When Mg3MnSe4 in P-43m, No. 215 is calculated with r2SCAN+rVV10 shifted to the HSE06 gap, the refractive index extrapolated to infinite wavelength is 2.14, the ε_inf is 4.58, the real part of the complex refractive index at 589 nm is 2.23, the Abbe's number is 16, the photon energy at which the direct absorption coefficient reaches 1 μm⁻¹ is 3.36 eV and the calculated absorption threshold measured from the band-gap energy is 0.07 eV.
When V6O5F19 in P1 is calculated with r2SCAN+U+rVV10 shifted to the HSE06 gap, the refractive index extrapolated to infinite wavelength is 1.84, the ε_inf is 3.40, the real part of the complex refractive index at 589 nm is 1.89, the birefringence Δn at long wavelengths is 0.081, the 589 nm birefringence is 0.090 and the Abbe's number is 27.
When C14H8Cl2N2O2 in P21/c is calculated with r2SCAN+rVV10 shifted to the HSE06 gap, the refractive index extrapolated to infinite wavelength is 1.90, the ε_inf is 3.61, the real part of the complex refractive index at 589 nm is 1.99, the birefringence Δn at long wavelengths is 0.481, the 589 nm birefringence is 0.589 and the Abbe's number is 12.
We ran r2SCAN+rVV10 shifted to the HSE06 gap on TbInSnCl6 in P312, No. 149 and found that its refractive index extrapolated to infinite wavelength is 1.95, its ε_inf is 3.80, its real part of the complex refractive index at 589 nm is 2.02, its birefringence Δn at long wavelengths is 0.052, its 589 nm birefringence is 0.058 and its Abbe's number is 17.
We ran r2SCAN shifted to the HSE06 gap on Rb3Ca2HgF9 in P-3m1 and found that its refractive index extrapolated to infinite wavelength is 1.48, its ε_inf is 2.18, its real part of the complex refractive index at 589 nm is 1.48, its birefringence Δn at long wavelengths is 0.000, its 589 nm birefringence is 0.000 and its Abbe's number is 76.
When CsSrDyCl6 in P312 is calculated with r2SCAN+rVV10 shifted to the HSE06 gap, the refractive index extrapolated to infinite wavelength is 1.60, the ε_inf is 2.55, the real part of the complex refractive index at 589 nm is 1.62, the birefringence Δn at long wavelengths is 0.009, the 589 nm birefringence is 0.009 and the Abbe's number is 45.
When Ni2Fe3Sb(PO4)6 in R3, No. 146 is calculated with r2SCAN+U shifted to the HSE06 gap, the refractive index extrapolated to infinite wavelength is 1.75, the ε_inf is 3.06, the real part of the complex refractive index at 589 nm is 1.79, the birefringence Δn at long wavelengths is 0.014, the 589 nm birefringence is 0.011 and the Abbe's number is 28.
When Sr3Al2Bi4 in C2/c is calculated with r2SCAN shifted to the HSE06 gap with spin–orbit coupling, the refractive index extrapolated to infinite wavelength is 4.22, the ε_inf is 17.8, the real part of the complex refractive index at 589 nm is 3.97, the birefringence Δn at long wavelengths is 0.871, the 589 nm birefringence is 0.284 and the photon energy at which the direct absorption coefficient reaches 1 μm⁻¹ is 0.24 eV.